Crystal & Space group & Case & Theory & Remark & Result \\
\hline
gaseous GeHI3 & - & name: triiodogermane & r2SCAN-D4//ωB97X-D3(BJ) & this method's mean absolute error is over its lab check's limit & vertical ionisation energy (VIE) 8.96 eV \\
2H-molybdenum(IV) selenide & - & Hf$_\text{Mo}$ & r2SCAN+rVV10 with HSE06 band edges & - & lowest stable net charge -2 e \\
SiH3SiH adsorbed on Si-terminated PtSi(011) (axes b < a < c) & - & - & rev-vdW-DF2 & - & Bader charge on the adsorbate (net) 0.39 e; Δφ on adsorption at 1.58 nm² per adsorbate -0.09 eV; highest harmonic wavenumber of the adsorbate 2151 cm^-1 \\
TaF₅ + AlCl₂ → TaF₄ + AlCl₂F reaction with all species adsorbed on Al-terminated Al₃Ta(110) & - & - & optB88-vdW//rev-vdW-DF2 & this method puts whole depositions too far uphill & reaction energy for separately adsorbed reactants and products -0.86 eV \\
third transition state in the aqueous cleavage of the Si-O bond of Si(OSiH3)(OH)2-OSiH3 (a cluster model of SiO2) by two HF & - & 3 further explicit waters, etchant at 1 mol/L, its parts already together, associative path; at this point: Si-O breaks & ωB97M-V/SMD//B3LYP-D4 & - & Wiberg bond order between the central Si and the leaving O 0.22; q$_{IAO}$(central Si) 1.95 e; IAO charge on the leaving O -0.88 e \\
LiF(100) slab & - & reaction Li* + F* + HI(g) → Li vacancy + LiI(g) + HF(g) at a top Li atom (originally bonded to 5 F), lateral cell area of 1.18 nm² & ωB97M-V//r2SCAN+rVV10 & r2SCAN+rVV10 missed its lab check on which materials etch & overall ΔE per removed atom 3.56 eV \\
Si(100)-(2×1):H with one H per dimer atom & - & reaction HfCp2Me2 → Hf(C5H5)2Me* + Me* (opening one of the surface's Si-Si bonds; HfCp2Me2 = bis(cyclopentadienyl)dimethylhafnium), lateral cell area: 1.18 nm² & r2SCAN+rVV10 & - & d$_{TS}$(Hf–Si) of the bond formed in the reaction 3.42 Å; d$_{TS}$(C–Si) of the bond formed in the reaction 2.25 Å; d$_{TS}$(Hf–C) of the bond cleaved in the reaction 2.72 Å; Si-Si separation in the transition state, bond broken in the reaction 2.39 Å; lower bound for the imaginary normal-mode frequency of the first-order saddle point 348 cm^-1 \\
the aqueous cleavage of the Si-O bond of Si(OH)3-OH by H2F3⁻ & - & 3 further explicit waters, etchant at 1 mol/L, associative path & PBE0-D3(BJ)/SMD//B3LYP-D4 & this method missed its lab check & activation free energy at 25 °C (largest rise from the reactants or any earlier minimum) 54.4 kJ/mol; log10 of the reaction rate per bond in 1/s from the Eyring equation at 25 °C with 1 M etchant 3.3 \\
RuAl (ruthenium monoaluminide) & Pm-3m & sheared along [001] on the (110) plane with hydrostatic pressure held at 8 GPa, remaining stresses relaxed, stress and strain referenced to the hydrostatically compressed crystal & DFT (r2SCAN) & run without spin, though a magnetic state lies lower at the highest stress; past the first instability in r2SCAN & Cauchy shear stress τ under 21% shear deformation 21.2 GPa; Cauchy shear stress τ under 24.5% shear deformation 21.3 GPa; Cauchy shear stress τ under 28% shear deformation 20.9 GPa; Cauchy shear stress τ under 31.5% shear deformation 20.6 GPa \\
gas-phase dissociative electron attachment e⁻ + GeMeBr → GeBr⁻ + CH3 & - & - & PBE0-D3(BJ)//ωB97X-D3(BJ) & not checked against measurements & thermochemical threshold at 0 K 1.22 eV \\
the reaction Ru(CH3)F4* → RuF4* + CH3* on Ru(0001) & - & - & rev-vdW-DF2 & this method missed its lab check; further bonds break past the saddle & activation energy (E$_{a}$) relative to the adsorbed reactant state 0.23 eV \\
SiH$_{3}$SiH* on Co/Si-terminated CoSi(100) & - & - & rev-vdW-DF2 & - & shortest Si–Co bond length between adsorbate and surface 2.31 Å; shortest bond between an Si atom of the adsorbate and an Si atom of the surface 2.70 Å; shortest H–Co bond length between adsorbate and surface 1.53 Å; longest Si-H bond length in the adsorbate 1.79 Å; internal Si-Si bond length of the adsorbate 2.44 Å \\
hcp cobalt metal & - & diffusion of interstitial C, path: the lowest for long-range travel within one plane & DFT (PBEsol) & the same calculation in RPBE missed its lab check & ΔP$_{min}$, lowest principal value of the transition-state elastic dipole tensor less the orientational average of the ground-state one (P > 0 for expansion) -7.3 eV; second-largest eigenvalue of the migration dipole tensor P$_{sad}$ − ⟨P$_{gs}$⟩, ground state averaged over its orientations, positive sign for dilation 2.0 eV; ΔP$_{max}$, largest principal elastic dipole of the transition state after subtracting the orientation-averaged ground-state dipole (positive for dilatation of the crystal) 11.8 eV \\
NbAl$_{3}$ (niobium trialuminide) & I4/mmm & bound F–vacancy pair, with the vacancy on the Nb site,, F in 2-fold Al coordination & DFT (r2SCAN) & - & d$_{min}$(F-Al) 1.93 Å; off-center displacement of F from the vacancy at the nearest ideal Nb site 1.40 Å \\
additional molybdenum atom in the amorphous AlN matrix & - & electron chemical potential at midgap & HSE06 on r2SCAN geometries & not checked against measurements; a learned potential made the glass & preferred charge state 1 e \\
CoAl & Pm-3m & free-standing 1.74 nm diameter [100] nanowire, 60 atoms per repeat, as Al30Co30 & RPBE on rescaled PBEsol geometries & another spin state competes & g(E$_{F}$), electronic density of states per atom at the Fermi level 0.507 states/(eV atom) \\